monoclinic hafnium oxide (P21/c), Nb_Hf-Si_Hf associate, charge 0, spin 1/2, about C1 symmetry, nucleus: Hf with 7 O at 2.05 to 2.25 Å, 3.42 Å from the atom with the most spin by PBEsol on HSE06 geometries => N↑ − N↓ in the atom's Voronoi cell 0.011 electrons
4H-silicon carbide, sulfur substitutional on carbon next to a vanadium substitutional on silicon, 4H polytype, charge +2, spin 1/2, on the quasi-cubic site of C and the quasi-cubic site of Si, about Cs symmetry, nucleus: Si with 4 C at 1.86 to 1.93 Å, 2.67 Å from the atom with the most spin, mean of 2 alike by r²SCAN on HSE06 geometries => N↑ − N↓ in the atom's Voronoi cell 0.014 electrons